DFT results

monoclinic Zr8C4O3 (space group C2/m, #12) / r2SCAN meta-GGA / bulk modulus K: 201 GPa
tetragonal Sn7Be16MnGe8As32 (space group P-4, #81) / r2SCAN meta-GGA / bulk modulus K: 72 GPa